Computed values

rhombohedral LiSbTe₂ (No. 166), temperature: 600, doping: 19
functional: r²SCAN
electron conductivity effective mass at 600 K and a carrier concentration of 10¹⁹ cm⁻³: 0.32 m0
Fermi surface complexity factor at an electron concentration of 10¹⁹ cm⁻³ and 600 K: 14.6
maximum n-type power factor along the best axis at 600 K (τ = 10 fs): 108.4 μW/(cm K²)
m*_cond (10¹⁹ holes/cm³, 600 K): 0.53 m0
N_v*K* (p-type, 10¹⁹ cm⁻³, 600 K): 6.4
doping-optimized p-type power factor along the most favorable axis at 600 K for a 10 fs scattering time: 90.1 μW/(cm K²)